Crystal; Space group; Case; Theory; Remark; Result
the gas-phase ligand exchange Ru(acac)2(CO)2 + Al(CH3)2Cl → Ru(acac)Cl(CO)2 + Al(acac)(CH3)2; -; acac: acetylacetonate; PBE0-D3(BJ)//ωB97X-D3(BJ); not checked against measurements; enthalpy change from reactants to products at 298 K -35.3 kJ mol⁻¹
fluorinated bixbyite Y2O3(111) with 3.1 F/nm²; -; reaction Y* + F* + Ga(NMe2)3(g) → Y(NMe2)* + GaF(NMe2)2(g) at a top Y atom (originally bonded to 3 O and 3 F), 1.94 nm² slab cell; r2SCAN+rVV10; not checked against measurements; reaction energy ΔE for taking up the ligand 1.29 eV
hydroxylated α-cristobalite SiO2(101) (single silanols, 4.9 OH/nm²); -; "reaction O-SnMe3* + H2O → O-SnMe2(OH)* + CH4 (co-reactant's ligand exchange; following O-H* + SnMe4 → O-SnMe3* + CH4; the grafted Sn is bonded to one O of the surface), A_cell = 1.63 nm²"; HSE06-D3(BJ)//r2SCAN+rVV10 with a ωB97M-V cluster correction; not checked against measurements; "initial-state adsorption energy ΔE_ads (negative if energetically favourable) -0.73 eV; E_rxn (non-interacting reactants to non-interacting products) -0.84 eV; reaction energy ΔE from non-interacting reactants to adsorbed products, desorption not included -0.95 eV; desorption energy of the gaseous byproduct 0.11 eV"
loss of one H atom from adsorbed CH3OH to the Ru(0001) surface, leaving CH2OH* and H*, at a CH2CHCH2 precoverage of 2.9 per nm²; -; slab cell with a surface area of 1.02 nm²; rev-vdW-DF2; not checked against measurements; energy of reaction with all species adsorbed separately -0.27 eV
gas-phase reaction of cobalt acetylacetonate, Co(acac)2, with NH2 to form Co(CH3C(O)CHC(CH2)O)(acac) and NH3; -; acac: acetylacetonate; PBE0-D3(BJ)//ωB97X-D3(BJ); the same calculation in ωB97M-V missed its lab check on activation energies; activation enthalpy at 298 K (from separated reactants, quintet path) 9.3 kJ/mol
HfZrO4; Pc; W on Hf's site next to a vacancy of Zr, polar orthorhombic phase, Hf and Zr in alternate (001) planes, charge -3, spin 1/2, about C1 symmetry, nucleus: Zr with 7 O at 2.03 to 2.26 Å, 3.75 Å from the atom with the most spin; r2SCAN on HSE06 geometries; "hardly checked against measurements for such a metal; the isotropic part is numerically unsure by about 3 MHz; the isotropic part lacks core polarization; in a test radical the isotropic part was over 25% off the all-electron value"; a_iso(⁹¹Zr) -6.07 MHz
As_Ga near the HfO2/GaAs(110) interface; -; 1.1 Å into the GaAs from interface 2, the lower (110) face of GaAs against HfO2, at a site bonded to 3 As + 1 O, Fermi level at the VBM of GaAs, against grey As and α-Ga; HISS; "one site in one model; includes a wider rearrangement of the stack; the defect moves or rebonds away from this site; not converged with the cell's size; a hybrid's energy for a metal is a doubtful reference; not checked against measurements"; "defect formation energy E_f for q = -2 4.62 eV; defect formation energy E_f for q = -3 6.25 eV; defect formation energy E_f for q = -4 7.92 eV"
the reaction Al(acac)* → Al* + acac* on Pt(111); -; acac: acetylacetonate; harmonic transition-state theory on r2SCAN+rVV10//rev-vdW-DF2; the same calculation in rev-vdW-DF2 missed its lab check on barriers; "log10 k_fwd (s⁻¹) at 200 °C -13.0; log10 k_fwd (s⁻¹) at 300 °C -8.5; log10 k_fwd (s⁻¹) at 400 °C -5.4; 300 °C reverse rate constant per site at unit coverages, log10(k/s⁻¹) 10.5"
Al centre with 3 N(CH3)2 groups adsorbed at the Al/Ru-terminated (110) face of RuAl; -; -; detailed balance with unit sticking on r2SCAN+rVV10//rev-vdW-DF2; "the same calculation in rev-vdW-DF2 missed its lab check on binding energies; the slab's lower magnetic state isn't used"; "desorption rate constant at 200 °C, log10(k/s⁻¹) -14.9; desorption rate constant at 300 °C, log10(k/s⁻¹) -8.7; desorption rate constant at 400 °C, log10(k/s⁻¹) -4.5"
Si2N2O; Cmc21; F on O's site next to F on O's site, charge -1, spin 1/2, about Cs symmetry, nucleus: N with 3 Si at 1.72 to 1.77 Å, 1.77 Å from the atom with the most spin, mean of 2 alike; DD-PBE0 on HSE06 geometries; this charge is never the stable one; "¹⁴N isotropic hyperfine coupling constant 17.7 MHz; nitrogen-14 anisotropic hyperfine parameter (A∥ − a)/2 1.69 MHz; ¹⁴N quadrupole coupling constant e²qQ/h -2.51 MHz; ∫(ρ↑ − ρ↓) dV over the atom's Voronoi cell 0.040 electrons"
wurtzite GaN; P6_3mc, hexagonal; Fe_Ga–S_N pair, charge +1, spin 5/2, about C3v symmetry, nucleus: Ga with 4 N at 1.93 to 1.96 Å, 2.92 Å from the atom with the most spin, mean of 3 alike; HSE06 hybrid DFT; the isotropic part lacks core polarization; "⁶⁹Ga principal hyperfine coupling constant (smallest in magnitude) 4.42 MHz; gallium-69 hyperfine parameter along the principal axis of second-strongest coupling 5.16 MHz; gallium-69 hyperfine parameter along the principal axis of strongest coupling 7.92 MHz"
clean β-Ga2O3(010) surface; -; N atom (bonded to 2 C, and to Ga of the surface) of intact adsorbed pyridine, surface concentration Γ = 0.73 nm⁻²; HSE06 ΔSCF on r2SCAN+rVV10 geometries; "its lab check passed, but had no case like this; the surface is metastable, as it has a lower form; less sure, as electrons probably drifted into a level that the hole pulls down"; EB(N 1s) (adsorbate-free surface E_vac = 0, calibrated to one experimental line) 406.37 eV